Calculations on a sheet of PbI₂ (Cmce) (3 layers thick) with HSE06@PBE yield an electron affinity (EA) of 3.61 eV. With PBE, we obtain for the (110) surface of VNbC2 (P4/mmm) (6.5 Å film) an electronic DOS in a window of about ±0.2 eV centered on the Fermi energy of 0.645 states/eV per atom. Calculations on Si-site As (next to 4 Pd, 2 Pt and 2 Si) in PtPdSi₂ (Pmc2₁) (1 of 16 replaced) with r2SCAN+D3(BJ)-ATM (remark: doubtful: it includes the strain energy of another functional's geometry) yield a ΔE_sub of 0.89 eV. With PET-OMat-S (machine-learned potential), we obtain for NiCuAl (Imm2) a G_VRH of 43.66 GPa, a Hill-averaged Young's modulus of 119.3 GPa, a Hill-averaged Poisson ratio of 0.366, a polycrystalline longitudinal elastic wave velocity v_l of 5.493 km/s, a shear sound speed (polycrystalline) of 2.526 km/s and an elastic Debye temperature θ_D of 369.4 K. Calculations on Cs₂SiCl₂F₄ (I4/mmm) with r2SCAN+rVV10 yield a m_e* of 0.50 m_0. Calculations on a (110) film of FeCo (about 10 Å thick, with Ru for the outermost Co) with PBEsol yield an electronic DOS in a window of about ±0.2 eV centered on the Fermi energy of 1.066 states/eV per atom, a spin polarization near E_F of -15.43 % and a maximum site-projected spin moment of 2.751 μB. With r2SCAN+D3(BJ), we obtain for a (0 1 0) slab of sinoite (Si₂N₂O) (d_slab = 5.5 Å) a valence band maximum below the vacuum level of 6.56 eV. Calculations on a sheet of Sb₂Se₂Te (R3m) (1 monolayer) with PBE+D3(BJ) yield a mean nearest-neighbour distance of 2.904 angstrom, a thickness between the outermost atoms of 6.984 angstrom and a lattice parameter a of 4.084 angstrom. With LDA, we obtain for a (1 0 1) slab of Zr₂Ir (I4/mcm) (d_slab = 10.6 Å) (remark: doubtful: it includes the strain energy of another functional's geometry) a surface energy σ of 2.26 J m⁻². Calculations on LuOBiS₂ (P4/nmm) with HSE06@PBE yield a computed bandgap of 1.13 eV. With PBEsol, we obtain for a neutral missing Ga atom (site 1 of 2) in InGa₂AlO₆ (Cm) (30-site supercell, all Δμ = 0 relative to the elemental phases) a formation enthalpy of 9.55 eV. With r2SCAN, we obtain for a sheet of MoSSe (at an in-plane biaxial strain of +1%) (remark: doubtful) a valence band maximum below the vacuum level of 5.49 eV. With PET-OMat-S (machine-learned potential), we obtain for TiGeSi (Fdd2) an average volume per atom of 15.2 Å3/atom. With PBE, we obtain for TaNbC2 (P-6m2) (remark: doubtful: it includes the strain energy of another functional's geometry) a ΔH_f of -0.48 eV per atom. Calculations on S-site Cl (next to 3 Ta) in TaMoS₄ (P6̄m2) (25% Cl doping, -1% biaxial strain in the (0001) plane) with LDA+SOC (remark: doubtful: the average over energy may be far from the value at the Fermi level itself, and can even change the other way) yield an electronic DOS in a window of about ±0.4 eV centered on the Fermi energy of 0.061 states/eV per atom. Calculations on a neutral missing Hf atom in rock salt HfN (Fm3̄m) (periodic cell with 32 atoms) with TPSS yield an electronic DOS in a window of about ±0.4 eV centered on the Fermi energy of 0.277 states/eV per atom.